Formula, System, Functional, Remark, Sc-N bond length (3 nearest N atoms) [angstrom], Radial force constant kr between Sc and each of its 3 nearest N neighbours [eV/Å²], Sc–N distance (4th nearest N atom) [angstrom], k_stretch(Sc–N) for the 4th nearest N [eV/Å²]
beta-N4Si3, "Sc substitutional on Si (ScSi), charge state -1", HSE06, its small supercell probably lowers the symmetry, 1.98, 14.2, 2.00, 12.7